GaF3 (bulk) (space group R-3c), etch reaction GaF3(s) + 2 CH3SH(g) → GaF(SCH3)2(g) + 2 HF(g)
functional: r2SCAN+rVV10
overall reaction energy, normalised to the number of atoms removed: 2.50 eV

ZrSSe-on-SnS2 bilayer, AbC BcA stacked, with the ZrSSe layer ordered S-Zr-Se upward, registry given bottom first, anions in caps, strained to a shared lattice constant a
functional: LDA
remark: not checked against measurements
valence band edge referenced to the upper vacuum level: -5.886 eV
E_CBM − E_vac (top side): -5.624 eV

β-Si3N4(0001) with NH2 at 6.0 × 10¹⁴ cm⁻² and NH at 6.0 × 10¹⁴ cm⁻², reaction Si-N-H* + Si2Cl6 → Si-N-Si(SiCl3)Cl2* + HCl (next cycle's ligand exchange; following N-H* + SiCl4 → N-SiCl3* + HCl and then N-SiCl3* + NH3 → N-SiCl2(NH2)* + HCl and then N-SiCl2(NH2)* + NH3 → N-SiCl(NH2)2* + HCl and then N-SiCl(NH2)2* + NH3 → N-Si(NH2)3* + HCl; the grafted Si is bonded to one NH of the surface; SiCl3 = trichlorosilyl), in-plane supercell area of 1.50 nm²
functional: HSE06-D3(BJ)//r2SCAN+rVV10
theoretical thin-slab band gap with surface states for the starting surface: 4.11 eV
highest occupied level of the slab relative to the vacuum level before the reaction: -4.95 eV
position of the initial slab's lowest empty electronic state relative to E_vac: -0.84 eV
theoretical E_gap (thin slab, incl. surface states, TS): 4.21 eV
theoretical thin-slab E_g including surface states after reaction and desorption of any gaseous byproduct: 4.25 eV
highest occupied level of the slab relative to the vacuum level after the reaction and removal of any gaseous product: -5.66 eV

sapphire (Al2O3), Mg at the Al position complexed with Y at the Al position, net charge +1, spin quantum number 1, approx. C1 local symmetry
functional: r2SCAN on HSE06 geometries
summed spin population Σρ(Al): -0.03 electrons
summed spin population Σρ(Mg): 0.00 electrons
summed spin population Σρ(O): 2.02 electrons
summed spin population Σρ(Y): 0.01 electrons

BP (F-43m) at 6.25% O occupancy of the P site (2.7×10²¹ O atoms per cm³), ordered doping, neutral 3m-symmetry centers, lattice parameters constrained to undoped r2SCAN values, excluding spin-orbit coupling
functional: TASK on r2SCAN geometries
remark: not checked against measurements
energy shift of the bottom of the conduction band on doping, with the cores of the host atoms lined up: 0.084 eV
unfolded spectral weight of the conduction band minimum: 67 %
O contribution to the conduction band minimum: 3.4 %
exchange splitting of the conduction band minimum (minority minus majority spin): -0.320 eV

reaction Ru(acac)2(CO)2* → Ru(acac)2(CO)* + CO* on Ru(0001) precovered with 23.9 B per nm², 1.59 nm² cell, acac: acetylacetonate
functional: rev-vdW-DF2
remark: this method missed its lab check on clean surfaces' barriers; the barrier may be too high, as the path starts above the reactants' lowest state; the saddle has no imaginary mode on a rigid slab; the surface itself rearranges; the search may have missed a lower arrangement of the layer
TS energy vs. gas-phase reactant: -0.86 eV
TS energy shift, covered minus clean surface, gas-referenced: 1.92 eV

H3O⁺-assisted Si–O scission of Si(NH2)(OH)2-OSiH3 (SiON cluster model) by H3PO4 in water, microsolvated by 3 additional H2O, c(preassociated etchant) = 1 mol/L, associative path
functional: PBE0-D3(BJ)/SMD//B3LYP-D4
remark: this method missed its lab check; the change with temperature is unreliable; B3LYP-D4 and ωB97M-V disagree, so the saddle may be misplaced
decadic logarithm of the Eyring–Polanyi rate per bond in s⁻¹ at 80 °C with the pre-formed etchant complex at 1 mol dm⁻³: 4.2
decadic logarithm of the Eyring–Polanyi rate per bond in s⁻¹ at 160 °C with the pre-formed etchant complex at 1 mol dm⁻³: 4.7

CuCl (110) surface, ligand transfer Cl* + CH3COOH → CH3COO* + HCl, which hands CH3COO to a top Cu atom (originally bonded to 3 Cl), surface area of 1.60 nm² per cell
functional: r2SCAN+rVV10
remark: this method missed its lab check on barriers; no saddle was found; the ligand ends on another atom; the product has a lower form; the whole slab distorted, so it may not be the real surface
reaction barrier with respect to the adsorbed reactant: 1.62 eV

reactant complex of the gas-phase protolysis Si(CH3)2(N(CH3)2)(OCH3) + CH3OH → Si(CH3)(N(CH3)2)(OCH3)2 + CH4, 2S+1 = 1
functional: ωB97X-D3(BJ)
r_Si–C (bond cleaved in the reaction): 1.86 Å
bond order (Mayer) of the Si–C bond broken on going from reactants to products: 1.20
r_H–O (bond cleaved in the reaction): 0.97 Å
bond order (Mayer) of the H–O bond broken on going from reactants to products: 0.95
r(Si–O) for the bond made in the reaction: 3.70 Å
Si-O Mayer bond order (bond formed by the reaction): 0.03

CuI (110) surface, reaction Cu* + I* + 2 PMe3(g) → Cu vacancy + CuI(PMe3)2(g) at a top Cu atom (originally bonded to 3 I), surface area of 1.52 nm² per cell
functional: r2SCAN+rVV10
remark: not checked against measurements; includes a rearrangement of the surface; the vacancy's form may be peculiar to r2SCAN+rVV10
overall reaction energy, normalised to the number of atoms removed: 0.15 eV

amorphous In-Ga-O with In:Ga = 2:1, O atom (bonded to 3 In and 1 Ga; 3.05 Å from the defect) at an O vacancy (charge 0; the missing O was bonded to 2 In and 2 Ga; nearest metals Ga at 1.6 Å, In at 2.1 Å, Ga at 2.2 Å, In at 2.4 Å and Ga at 3.4 Å)
functional: HSE06 on r2SCAN geometries
remark: such values missed their lab check; a learned potential made the glass; the structure isn't a minimum in HSE06; the sign means little, as η is near 1
¹⁷O QCC (C_Q): -2.88 MHz

non-crystalline In–Ga–Zn oxide with [In]:[Ga]:[Zn] = 5:1:6, O atom (bonded to 1 Ga and 3 Zn; 3.57 Å from the defect) at an O vacancy with one H 2.7 Å away (charge -1; as H on metal; the missing O was bonded to 1 In and 3 Zn; the metals nearest to the vacant site are Zn at 1.6 Å, Zn at 1.8 Å, In at 2.0 Å, Zn at 2.2 Å and Zn at 3.1 Å)
functional: LAK on r2SCAN geometries
remark: such values missed their lab check; a learned potential made the glass; it may ionize in a larger cell; metals trap two of the electrons, and in HSE06 such forms are almost never as stable as charge +1
¹⁷O QCC (C_Q): -3.79 MHz

NbSi2 (space group No. 180), Ta at the Si position
functional: r2SCAN
net Bader charge of tantalum: 0.68 e
local magnetic moment on Ta: 0 μ_B
defect relaxation volume: 8.1 Å^3
nearest Ta–Si separation: 2.65 Å
nearest Ta–Nb separation: 2.70 Å

amorphous In-Ga oxide (In:Ga = 1:5), Ga atom (bonded to 5 O at 1.83 to 2.26 Å), defect-free, quenched sample 6
functional: r2SCAN with semicore states
remark: such values missed their lab check; a learned potential made the glass
⁷¹Ga quadrupolar coupling constant C_Q: 25.7 MHz

TiSi2 (space group Cmcm), Nb migration by the vacancy mechanism, on Ti's site, paired with a vacancy of Ti, axes a < c < b
functional: r2SCAN
remark: not checked against measurements
E_b(solute–vacancy), with E_b > 0 for attraction: 0.15 eV

regular-density glassy SiO2 (structure created by bond switching), reaction Si-O + H2 → Si-H + H-O of one molecule with one Si-O bond, single typical site: bond length 1.61 Å, Si under attack with 4 O neighbors, departing O with 2 Si neighbors and a bond angle of 146°
functional: r2SCAN+rVV10
remark: barely checked against measurements; the glass is a bond-switching model; probably about 0.2 eV too low, to judge by coupled cluster on molecules
transition-state energy relative to the gas-phase molecule and pristine glass: 2.51 eV
activation barrier ΔE‡ referenced to the molecule's most stable precursor state at the bond: 2.43 eV